Q: What does r2SCAN+rVV10 give for Lu(NH3)Br3 [P-1]?
A: The calculated band gap is 4.52 eV.

Q: What does HSE06 give for Co3CuO16P4 [Pm, monoclinic]?
A: The calculated band gap is 1.68 eV.

Task: estimate the HSE06 result for Cl4HfI2Tl2 [C2/m, monoclinic].
Answer: calculated band gap 3.74 eV

Task: estimate the HSE06 result for AuO [C2/m].
Answer: calculated band gap 0.73 eV

Q: What does r2SCAN+rVV10 give for Cl4CsSb [C2/m, monoclinic]?
A: The calculated band gap is 3.78 eV.

Task: estimate the HSE06 result for BiNpO6Tl2 [Fm-3m, cubic].
Answer: calculated band gap 1.93 eV

Task: estimate the r²SCAN result for I3O13TlV2 [Ima2, orthorhombic].
Answer: calculated band gap 1.81 eV

Q: What does HSE06 give for CsTlSnSe3 [C2/m]?
A: The calculated band gap is 2.20 eV.

Task: estimate the HSE06 result for IrRh3Sb4Sr2 [P-4m2, tetragonal].
Answer: calculated band gap 0.00 eV

Q: What does r²SCAN give for AuCuMnRh [I-4m2, tetragonal]?
A: The calculated band gap is 0.00 eV.

Task: estimate the HSE06 result for Cl4I2K2Tc [C2/m, monoclinic].
Answer: calculated band gap 2.52 eV

Task: estimate the HSE06 result for Ce3AmV4O16 [P-4m2].
Answer: calculated band gap 1.81 eV